First-principles data

Pd3In (Pm-3m) by WC => density of states within about 0.4 eV of the Fermi level 0.730 states/eV per atom
TaMo3Ge7Si (Pm), Mn substituting for Mo (next to 9 Ge), 1 in 6 by HSE06 (remark: doubtful: the cell isn't fully relaxed) => density of states within about 0.4 eV of the Fermi level 0.140 states/eV per atom
Ta2Ni5 (C2/c) by HISS => density of states within about 0.4 eV of the Fermi level 0.542 states/eV per atom
L12 VIr3, substitutional Ru on the Ir site (Ru_Ir), 1 in every 24 substituted by HSE06 => density of states within about 0.4 eV of the Fermi level 0.359 states/eV per atom